SbTeBr (space group No. 156), atomically thin sheet, 3-layer stack
functional: DFT-LDA
remark: doubtful
ionization energy: 6.22 eV

AcFBrI (space group No. 160), atomically thin sheet, number of layers: 1
functional: r2SCAN+D3(BJ)
remark: doubtful
ionization energy: 6.98 eV

HgAgRbSe2(0 1 0) slab (space group No. 12), thickness t = 6.6 Å
functional: HSEsol
ionization energy: 4.84 eV

HfSeTe (space group F-43m), (100) surface, 9.7 Å film
functional: r2SCAN meta-GGA
ionization energy: 5.13 eV

Bi3TeSe3(0 1 0) slab (space group No. 11), thickness t = 8.1 Å
functional: DFT (PBEsol)
ionization energy: 4.76 eV

PbMgSe2(11-20) slab (space group No. 160), thickness t = 12.0 Å
functional: sX-LDA
ionization energy: 5.20 eV

BiSrBaAt(11-20) slab (space group No. 160), thickness t = 10.0 Å
functional: rMS-RPBEl
ionization energy: 3.33 eV

MoSSe (space group Pmmn), sheet, 4 layers
functional: r2SCAN+D3(BJ)-ATM
ionization energy: 5.34 eV

AgP2VS6 (space group No. 13), atomically thin sheet, 2-layer stack
functional: HSE06+D3(BJ)
remark: not the ground state
ionization energy: 6.70 eV

Mg2TaN3 (space group Cmc21), (100) surface, 15.2 Å film
functional: rev-vdW-DF2
ionization energy: 4.93 eV

RhBr3 (rhodium(III) bromide) (space group No. 12), atomically thin sheet, 3-layer stack
functional: r2SCAN meta-GGA
ionization energy: 6.31 eV

Al2NP(1 1 0) slab (space group No. 26), thickness t = 9.0 Å
functional: HISS
ionization energy: 6.08 eV

Al4InN5(1 0 0) slab (space group No. 82), thickness t = 3.5 Å
functional: DFT (PBEsol)
ionization energy: 5.73 eV

KLiS (space group P4/nmm), (100) surface, 12.8 Å film
functional: TM
ionization energy: 4.09 eV

PtSn2Se6 (space group No. 148), atomically thin sheet, 2-layer stack
functional: rev-vdW-DF2
ionization energy: 6.15 eV

Sr3PbTe4 (space group P4/mmm), (110) surface, 16.4 Å film
functional: N12-SX
ionization energy: 4.69 eV